compound  space group  theory  result
Ba3GaS4Cl  Pnma  r²SCAN+rVV10  magnitude of C$_Q$(Cl) 4.31 MHz; highest NQR transition frequency for Cl 2.45 MHz
Li$_2$Hf(BO$_3$)$_2$  P-3  r²SCAN+rVV10  magnitude of C$_Q$(Hf) 626 MHz; highest NQR transition frequency for Hf 134 MHz; V$_{zz}$(B) 2.69 ×10²¹ V/m²; EFG asymmetry (B) 0.00; magnitude of C$_Q$(B) 2.64 MHz; highest NQR transition frequency for B 1.32 MHz
Hf$_2$TiCo$_2$Si$_3$  Cmcm  r2SCAN meta-GGA  magnitude of C$_Q$(Ti) 15.7 MHz; highest NQR transition frequency for Ti 3.06 MHz; V$_{zz}$(Co) -3.94 ×10²¹ V/m²; EFG asymmetry (Co) 0.93; magnitude of C$_Q$(Co) 40.0 MHz; highest NQR transition frequency for Co 7.78 MHz
Hf2ZrPt2  P4/mbm  r2SCAN meta-GGA  magnitude of C$_Q$(Zr) 39.4 MHz; highest NQR transition frequency for Zr 11.8 MHz
La3MnAl3Ge2  P-62m  r2SCAN meta-GGA  magnitude of C$_Q$(Mn) 28.4 MHz; highest NQR transition frequency for Mn 8.53 MHz; V$_{zz}$(Al) -1.95 ×10²¹ V/m²; EFG asymmetry (Al) 0.01; magnitude of C$_Q$(Al) 6.92 MHz; highest NQR transition frequency for Al 2.08 MHz
CsHgAsO$_4$  P-1  r2SCAN meta-GGA  magnitude of C$_Q$(As) 60.4 MHz; highest NQR transition frequency for As 34.3 MHz
KH$_3$F$_4$  R-3c  r2SCAN meta-GGA  magnitude of C$_Q$(H) 0.174 MHz; highest NQR transition frequency for H 0.131 MHz
MgZrO$_3$  R-3  r2SCAN meta-GGA  magnitude of C$_Q$(Zr) 33.4 MHz; highest NQR transition frequency for Zr 10.0 MHz; V$_{zz}$(O) 1.80 ×10²¹ V/m²; EFG asymmetry (O) 0.82; magnitude of C$_Q$(O) 1.11 MHz; highest NQR transition frequency for O 0.304 MHz
SrNi4Ge6  I-42m  r2SCAN meta-GGA  magnitude of C$_Q$(Ni) 5.97 MHz; highest NQR transition frequency for Ni 3.21 MHz
Cs3CaCu2F9  C2  r²SCAN+U  magnitude of C$_Q$(Cu) 116 MHz; highest NQR transition frequency for Cu 60.5 MHz
C$_{12}$H$_{16}$Cl$_2$CuN$_8$  C2/c  r²SCAN+rVV10  magnitude of C$_Q$(Cl) 3.55 MHz; highest NQR transition frequency for Cl 1.80 MHz
NaAg$_3$TiS$_4$  P-43m  r2SCAN meta-GGA  magnitude of C$_Q$(S) 4.69 MHz; highest NQR transition frequency for S 2.34 MHz
BaMgRuGa$_2$  P4/mmm  r2SCAN meta-GGA  magnitude of C$_Q$(Mg) 21.1 MHz; highest NQR transition frequency for Mg 6.32 MHz; V$_{zz}$(Ru) 1.82 ×10²¹ V/m²; EFG asymmetry (Ru) 0.00; magnitude of C$_Q$(Ru) 20.2 MHz; highest NQR transition frequency for Ru 6.06 MHz
Li$_2$Rh$_3$B$_2$  Pbam  r2SCAN meta-GGA  magnitude of C$_Q$(B) 0.143 MHz; highest NQR transition frequency for B 0.082 MHz
Y$_4$GaS$_2$  Cmcm  r2SCAN meta-GGA  magnitude of C$_Q$(S) 1.67 MHz; highest NQR transition frequency for S 0.893 MHz
MgTiTeO$_6$  P-31c  r2SCAN meta-GGA  magnitude of C$_Q$(O) 5.90 MHz; highest NQR transition frequency for O 1.69 MHz
Cu$_2$ZnAl  P4/mmm  r2SCAN meta-GGA  magnitude of C$_Q$(Zn) 0.486 MHz; highest NQR transition frequency for Zn 0.146 MHz; V$_{zz}$(Al) 0.02 ×10²¹ V/m²
Nb$_2$PdAu  P4/mmm  r2SCAN meta-GGA  magnitude of C$_Q$(Pd) 63.4 MHz; highest NQR transition frequency for Pd 19.0 MHz
CaMg$_2$CrN$_4$  Pmn2$_1$  r2SCAN meta-GGA  magnitude of C$_Q$(Mg) 3.77 MHz; highest NQR transition frequency for Mg 1.04 MHz; V$_{zz}$(Cr) -1.96 ×10²¹ V/m²; EFG asymmetry (Cr) 0.58; magnitude of C$_Q$(Cr) 7.10 MHz; highest NQR transition frequency for Cr 3.75 MHz
C$_8$H$_9$NO$_5$S  P-1  r²SCAN+rVV10  magnitude of C$_Q$(S) 38.7 MHz; highest NQR transition frequency for S 21.7 MHz
CaPt$_2$AlSn  P4/nmm  r2SCAN meta-GGA  magnitude of C$_Q$(Al) 2.11 MHz; highest NQR transition frequency for Al 0.634 MHz; V$_{zz}$(Sn) -7.94 ×10²¹ V/m²; EFG asymmetry (Sn) 0.00
SrScInBr$_6$  P-31c  r²SCAN+rVV10  magnitude of C$_Q$(Sc) 0.920 MHz; highest NQR transition frequency for Sc 0.197 MHz; V$_{zz}$(In) 0.58 ×10²¹ V/m²; EFG asymmetry (In) 0.00; magnitude of C$_Q$(In) 10.8 MHz; highest NQR transition frequency for In 1.80 MHz
CaMg4Zn2  Cmmm  r2SCAN meta-GGA  magnitude of C$_Q$(Zn) 7.55 MHz; highest NQR transition frequency for Zn 2.14 MHz
Sc$_2$Mn$_2$Ni$_{15}$  R-3m  r2SCAN meta-GGA  magnitude of C$_Q$(Mn) 32.9 MHz; highest NQR transition frequency for Mn 9.87 MHz